ClScSe, neutral Se vacancy in a sheet, 36-atom cell by r2SCAN+D3(BJ)-ATM → work function 4.57 eV
AlSb2Y6 [P-62m, No. 189], neutral Al antisite on the Sb site, 27-atom cell, from the pure elements by DFT (r2SCAN) → defect formation energy 2.06 eV
NiY2Zn7 [P-4m2, No. 115], neutral native Zn interstitial, 30-atom cell by HISS → density of states within about 0.4 eV of the Fermi level 0.406 states/eV per atom
As2NiPdY2 [Pmc2_1, No. 26] by SevenNet-l3i5 (machine-learned potential) → energy of formation -1.13 eV per atom
AsIn4Sb3 [C2/m, No. 12] by r2SCAN+D3(BJ)-ATM (remark: doubtful: it includes the strain energy of another functional's geometry) → energy of formation -0.07 eV per atom
Ca2AuGa [P4/mmm], (110) surface, 7.6 Å film by HISS+SOC → computed band gap 0.00 eV
Pt2S2SeTe [P21/m], Br substituting for S (site 1 of 2), 1 in 8 by MACE-MPA-0+D3(BJ) (machine-learned potential) → substitution energy 0.32 eV
FeGa3Mg2(10-10) [P6_3/mmc, No. 194], 4.5 Å film by HSE03 (remark: doubtful) → spin polarisation near the Fermi level 24.94 %
LaO3Y [P-6m2, No. 187], neutral La vacancy, 30-atom cell by DFT (PBEsol) → net spin moment of the cell 3 μB, largest spin moment on one atom 0.213 μB
Mg3Zn2 [C2/m, No. 12] by DFT (r2SCAN) → density of states within about 0.4 eV of the Fermi level 0.279 states/eV per atom
GaBNP, Zn substituting for Ga in a sheet, 1 in 8 by DFT (LDA) (remark: doubtful: the moment doesn't fit the electron count, so bands are partly filled on this k-mesh) → computed widest gap near the Fermi level 1.383 eV, computed gap between filled and empty levels 0.000 eV
S8Sn3Ti [P3m1, No. 156], N substituting for S (site 6 of 8), 1 in 24 by MS0 → net spin moment of the cell 1 μB, largest spin moment on one atom 0.561 μB
ZnCd7S8 [Cm] by DFT (PBEsol) → hole mass (harmonic mean over directions) 0.325 m_e, energy of mixing from ZnS and CdS in the P63mc structure 9.700 meV/atom
AgF6PdRb2 [I4/mmm, No. 139], neutral F vacancy (site 2 of 2), 30-atom cell, from the pure elements by PET-MAD-S 1.6 (machine-learned potential) → defect formation energy 3.04 eV
ZrNbTe4 [P-3m1], Cr substituting for Nb, 1 in 4 by r2SCAN+rVV10 → density of states within about 0.4 eV of the Fermi level 0.339 states/eV per atom, spin polarisation near the Fermi level 17.58 %, net spin moment of the cell 4.905 μB, largest spin moment on one atom 3.223 μB
AuCo2CuSn4(10-10) [P-3m1, No. 164], 7.0 Å film by HISS → density of states within about 0.2 eV of the Fermi level 0.346 states/eV per atom
GeHfNb2, (001)-oriented slab, about 8 Å thick (on the ordered crystal's own axes), with V for the outermost Nb by vdW-DF-C09 → computed band gap 0.00 eV
Mg2RhAu [P4/mmm] by MACE-MPA-0 (machine-learned potential) → volume 16.4 Å³ per atom
GaNi2Y [P6_3/mmc, No. 194], neutral C in an interstitial position, 32-atom cell, from the pure elements by DFT (LDA) (remark: doubtful: it includes the strain energy of another functional's geometry) → defect formation energy 0.55 eV
hexagonal SeZn, Fe substituting for Zn, 12.5% Fe by hybrid DFT (HSE06) → computed widest gap near the Fermi level 2.285 eV, computed gap between filled and empty levels 2.285 eV, net spin moment of the cell 4 μB, largest spin moment on one atom 3.596 μB [lab value: undoped SeZn (wurtzite, P63mc): band gap = 2.8 eV]
Co4NbNi [F-43m, No. 216], neutral Nb antisite on the Co site, 24-atom cell, from the pure elements by hybrid DFT (HSE06) (remark: doubtful: it includes the strain energy of another functional's geometry) → defect formation energy 0.82 eV
As2Mo [C2/m, No. 12], Ca substituting for Mo, 25% Ca by DFT (LDA) → density of states within about 0.4 eV of the Fermi level 0.340 states/eV per atom
CoPtZr4 [P4/mcc, No. 124] by EAM (force field) → volume 19.6 Å³ per atom
Co3IrSi2 [Pmc2_1, No. 26] by DFT (LDA) → density of states within about 0.4 eV of the Fermi level 0.979 states/eV per atom, spin polarisation near the Fermi level -10.26 %, largest spin moment on one atom 0.536 μB